Ti₂NbGe₂ in P4/mbm by OFR2 => density of states within about 0.4 eV of the Fermi level 0.544 states/eV per atom
Ge2Si3 in C2/c, (110) surface, 9.4 Å film, hydrogen-capped by LDA (remark: doubtful: it includes the strain energy of another functional's geometry) => surface energy relative to the bulk and H2 molecules 0.246 J/m²
PtAg₃ in C2/m by HSE06 (remark: doubtful: it includes the strain energy of another functional's geometry) => formation energy 0.0 eV/atom
Ga₃Al₂PAs₄ in Cm, (010) slab, slab thickness = 4.0 Å by r²SCAN+D3(BJ)-ATM => electron affinity 3.6 eV
In₃Al₂BAs₆ in Cm by PBEsol => volume 24 Å³/atom
Mg₄La₂IrCu in Amm2, neutral V_Mg center (next to 1 Cu, 2 Ir, 5 La and 4 Mg), 24-atom simulation cell by PBEsol => density of states within about 0.4 eV of the Fermi level 0.648 states/eV per atom
Cd₈S₃Se₃Te₂ in Pm, neutral Se_S center (site 1 of 2), 32-atom simulation cell by HSE06 => calculated widest gap near the Fermi level 1.306 eV, calculated gap between filled and empty levels 1.306 eV
K2N2F in P-1, C substituting for N, 1 in 14 by HISS (remark: doubtful: the cell isn't fully relaxed) => density of states within about 0.4 eV of the Fermi level 0.168 states/eV per atom
AuSb in Pnma, (100) slab, slab thickness = 12.3 Å by PBEsol => work function 4.4 eV
WB in C2/c, Pt substituting for W, 1 in 14 by rev-vdW-DF2 => density of states within about 0.4 eV of the Fermi level 0.378 states/eV per atom
Sr4Mg3 in I4/mmm, (101) surface, 8.1 Å film by r2SCAN => density of states within about 0.2 eV of the Fermi level 0.966 states/eV per atom
Li₂ThTl₂S₄ in C2/m, neutral Tlᵢ center, 36-atom simulation cell by EV93 => calculated widest gap near the Fermi level 1.746 eV, calculated gap between filled and empty levels 0.000 eV